Computed values

formula & symmetry & case & theory & remark & result \\
\hline
tetragonal Cl4 Cs2 Rb1 Tl1 & I4/mmm & +2% uniaxial strain along [001] & SCAN+rVV10 & - & energy relative to the unstrained cell 1.648 meV/atom; uniaxial stress, positive in tension 0.774 GPa \\
RbCsI2O6 & Pm & - & DD-RSH-CAM & - & calculated band gap 5.05 eV \\
trigonal As1 Ga6 N5 & P31m & - & SevenNet-0+D3(BJ) (machine-learned potential) & - & energy of formation -0.30 eV/atom \\
orthorhombic Cd4 S3 Se2 Zn1 & Imm2 & - & PBEsol & - & hole mass (harmonic mean over directions) 0.252 m_e; shear modulus (Hill average) 18.91 GPa; Young's modulus (Hill average) 51.28 GPa; Poisson's ratio (Hill average) 0.356; longitudinal speed of sound in a polycrystal 4.042 km/s \\
Ti2Ni2GeSi & R3m & - & TM & doubtful: it includes the strain energy of another functional's geometry & energy of formation -0.74 eV/atom \\
hexagonal molybdenum diboride & P6$_{3}$/mmc & - & rSCAN & - & density of states within about 0.4 eV of the Fermi level 0.258 states/eV per atom \\
BNbO4 & I41/amd & - & HSE06 & - & calculated band gap 4.27 eV \\
YScSb & P4/nmm & - & HSEsol & - & calculated band gap 0.00 eV \\
TaWMo2P4 & Amm2 & - & PBEsol & - & bulk modulus 237 GPa \\
orthorhombic As2 B2 In3 P3 & Imm2 & - & r2SCANh & - & volume 20.2 Å³/atom \\
Ba2PdPtTe2 & Pc & - & HSE06 & - & mean electron mass 0.13 m_e \\
orthorhombic Co1 Pd3 Si8 & Cmmm & - & optB86b-vdW & - & density of states within about 0.4 eV of the Fermi level 0.273 states/eV per atom \\
orthorhombic As4 B5 N1 & Imm2 & - & HSE06 & - & calculated band gap 1.04 eV \\
monoclinic Al4 Bi1 In1 Sb4 & Cm & - & HSE06 & without LO-TO splitting & top optical phonon 319 cm-1 \\
triclinic B2 Ca1 S6 Si1 & P1 & - & PBEsol & - & static permittivity 13.4 \\
trigonal Ag1 Cd1 Na1 S2 & P3m1 & - & PBE0-1/3 & - & calculated smallest direct gap 2.216 eV \\